Computed values

Task: estimate the MACE-MPA-0 (machine-learned potential) result for a FeTi$_4$(101) slab (I4/m, #87) (11.0 Å thick film).
Answer: surface energy 2.14 J m-2

Task: estimate the r2SCAN result for the point defect Os$_\text{Fe}$ (site 1 of 2) in h-Fe$_3$O$_4$ (Cmcm, #63) (1 of 18 replaced) (remark: not the ground state; doubtful: the average over energy may be far from the value at the Fermi level itself, and can even change the other way).
Answer: electronic density of states near the Fermi level (within about 0.4 eV) 0.335 states/eV per atom

Task: estimate the EAM (force field) result for Al$_3$Co$_2$ (R-3m, #166) (remark: doubtful: it relaxed to a cell whose proportions differ from the given one's by over 8%).
Answer: bulk modulus 92 GPa

Task: estimate the PBEsol result for the point defect V$_\text{Nb}^{×}$ in NbTa$_3$C$_2$N$_2$ (P3m1, #156) (calculated in a cell of 32 atoms).
Answer: electronic density of states near the Fermi level (within about 0.4 eV) 0.497 states/eV per atom

Q: What does HSE06 give for a (100) film of Zr2PdNi2 (about 10 Å thick (on the ordered crystal's own axes), with Fe for the outermost Ni) (remark: doubtful)?
A: The WF is 3.58 eV.

Task: estimate the vdW-DF-cx result for the point defect V$_\text{Zn}^{×}$ (site 3 of 4) in Zn$_4$CdMg$_2$O$_7$ (R3m, #160) (42-atom cell, μ$_i$ = μ$_i$(pure element)) (remark: doubtful: it includes the strain energy of another functional's geometry).
Answer: defect formation energy 5.58 eV

Task: estimate the r2SCAN result for the point defect Au$_\text{Cu}$ in NiAs-type CuSn (1 of 16 replaced).
Answer: electronic density of states near the Fermi level (within about 0.4 eV) 0.288 states/eV per atom

Task: estimate the r2SCAN result for a neutral Ge vacancy (site 11 of 12) in SnGe12Si3 (P3m1) (64-atom cell).
Answer: mean radial displacement of the defect's first coordination shell (positive outward) -0.255 angstrom and largest atomic shift in the host crystal 0.339 angstrom

Q: What does r2SCAN-L give for a sheet of TaMo2S3Se3 (Cm) (2 layers)?
A: The electronic density of states near the Fermi level (within about 0.2 eV) is 0.360 states/eV per atom.

Q: What does HSE06 give for Na$_3$Ba$_3$Sb$_2$Bi (P-62m, #189)?
A: The average volume per atom is 35.9 Å^3/atom.

Task: estimate the r2SCAN result for the point defect Hf$_\text{i}^{×}$ in FeHfScMg (P4mm, #99) (calculated in a cell of 32 atoms) (remark: doubtful: a label or description may not fit the structure that was computed).
Answer: electronic density of states near the Fermi level (within about 0.4 eV) 0.704 states/eV per atom

Q: What does PBEsol give for the point defect B$_\text{C}$ (next to 2 Hf and 4 V) in VHf$_2$C$_3$ (I4/mmm, #139) (1 of 15 replaced)?
A: The substitutional energy is 0.08 eV.

Task: estimate the r2SCAN result for the point defect N$_\text{i}^{×}$ in SnIn$_3$Cu$_8$ (Cm, #8) (calculated in a cell of 36 atoms).
Answer: electronic density of states near the Fermi level (within about 0.4 eV) 0.246 states/eV per atom

Q: What does HSE06 give for the point defect C$_\text{i}^{×}$ in Fe$_{13}$Si$_3$ (Pm-3m, #221) (calculated in a cell of 32 atoms)?
A: The electronic density of states near the Fermi level (within about 0.4 eV) is 0.388 states/eV per atom, the spin polarization near the Fermi level is -41.97 %, the total spin magnetic moment of the cell is 65.5 μ_B and the maximum site-projected spin moment is 3.058 μ_B.

Q: What does vdW-DF-C09 give for the point defect Ag$_\text{Ru}$ in Ru (4.17% Ag doping)?
A: The electronic density of states near the Fermi level (within about 0.4 eV) is 0.888 states/eV per atom.

Task: estimate the HSE06+D3 result for an isolated sheet of Sn$_2$ZrS$_2$Se$_4$ (Cm, #8) (layer count 2).
Answer: cleaving energy 0.22 J m-2